{"compound": "V2SeS", "space_group": "Pmmn, no. 59", "system": "under biaxial strain of -1.6% in the (010) plane", "method": "PET-OMAD-S (machine-learned potential)", "energy difference ΔE with respect to the unstrained lattice [meV/atom]": 4.855, "average in-plane stress (tensile positive) [GPa]": -3.542}
{"compound": "Co3Al2GeO8", "space_group": "Imm2", "system": "-0.75% uniaxial strain along [100]", "method": "DFT (PBEsol)", "maximum first-shell Ge–neighbour separation r_max [Å]": 1.848, "average lateral strain [%]": 0.197}
{"compound": "Na2In3Sn2Pb", "space_group": "Pmmm", "method": "PET-MAD-S 1.6 (machine-learned potential)", "mean atomic volume [Å³ per atom]": 26}
{"compound": "Al2B2N3P", "space_group": "Pmm2", "method": "PBE+D3(BJ)", "unit-cell parameter a [Å]": 2.987, "unit cell dimension b [Å]": 6.643, "lattice parameter c [Å]": 5.236, "ρ [g cm⁻³]": 2.375, "mean nearest-neighbour (NN) spacing [Å]": 1.678}